When BHCl2_ads on rhodium (100) is calculated with r2SCAN+rVV10//rev-vdW-DF2 (remark: the same calculation in rev-vdW-DF2 missed its lab check on binding energies), the ΔG of adsorption at 200 °C and a pressure of 10 Pa, harmonic adsorbate model is -1.13 eV, the ΔG of adsorption at 300 °C and a pressure of 10 Pa, harmonic adsorbate model is -0.88 eV and the ΔG of adsorption at 400 °C and a pressure of 10 Pa, harmonic adsorbate model is -0.63 eV.

We ran rev-vdW-DF2 on CuCl adsorbed on Al/Cu-terminated θ-CuAl2(101) (remark: this method missed its lab check on binding energies) and found that its ΔG of adsorption at 200 °C and a pressure of 10 Pa, harmonic adsorbate model is -2.29 eV, its ΔG of adsorption at 300 °C and a pressure of 10 Pa, harmonic adsorbate model is -2.05 eV and its ΔG of adsorption at 400 °C and a pressure of 10 Pa, harmonic adsorbate model is -1.82 eV.

When adsorbed CH3CHNCH3 on Al-terminated NiAl(100) is calculated with RPBE//rev-vdW-DF2 (remark: the same calculation in rev-vdW-DF2 missed its lab check on binding energies), the ΔG of adsorption at 200 °C and a pressure of 10 Pa, harmonic adsorbate model is -0.01 eV, the ΔG of adsorption at 300 °C and a pressure of 10 Pa, harmonic adsorbate model is 0.27 eV and the ΔG of adsorption at 400 °C and a pressure of 10 Pa, harmonic adsorbate model is 0.56 eV.